{"formula": "amorphous InGaZnO₄ with a low mass density of 4.75 g cm⁻³", "case": "Ga atom (bonded to 4 O; 3.91 Å from the defect) at an O vacancy holding one H (charge +1; as H on metal; the missing O was bonded to 3 In; nearest metals In at 2.2 Å, In at 2.2 Å, In at 3.0 Å, Zn at 3.2 Å and In at 3.7 Å)", "xc": "HSE06 on r2SCAN geometries", "remark": "such values missed their lab check; a learned potential made the glass", "C_Q(⁷¹Ga) [MHz]": 19.7}
{"formula": "Ga₂O₃ in the amorphous phase", "case": "Ga atom (bonded to 5 O; 3.84 Å from the defect) at an O vacancy (charge +2; the missing O was bonded to 3 Ga; nearest metals Ga at 1.8 Å, Ga at 2.2 Å, Ga at 2.4 Å, Ga at 2.4 Å and Ga at 3.2 Å)", "xc": "HSE06 on r2SCAN geometries", "remark": "such values missed their lab check; a learned potential made the glass; includes a lasting rearrangement of the glass", "C_Q(⁷¹Ga) [MHz]": 5.9}